Computed values

Task: estimate the harmonic transition-state theory on rev-vdW-DF2 result for the reaction Ir(C2H4)2(acac)* + O* → Ir(C2H4)2* + CH3C(O)2CHC(CH3)O* on Ir(100) (acac: acetylacetonate) (remark: this method missed its lab check on barriers; a bond is so stretched that an adsorbate may be little more than its pieces; the path may rise further; only an estimate, as no saddle converged).
Answer: log10(k_rev/s⁻¹) at 300 °C, per site at unit coverages -1.7